DFT results

| Compound | Symmetry | Case | Theory | Result |
|---|---|---|---|---|
| Ca2In | #62 | - | RPBE | RPBE adsorption energy of CH3 0.19 eV; RPBE-calculated ΔE_ads(H) − ΔE_ads(CH3) -0.90 eV |
| Ba3Co10O17 | #166 | (10-14) surface plane, slab: large | RPBE | RPBE adsorption energy of CH3 0.32 eV |
| LaNi2GeSb | #129 | - | RPBE | RPBE adsorption energy of CH3 0.80 eV |
| LaIrSi3 | #107 | (001) surface plane | RPBE | RPBE adsorption energy of CH3 0.72 eV |
| Gd3Ir2In4 | #174 | (11-21) surface plane | RPBE | RPBE adsorption energy of CH3 0.50 eV |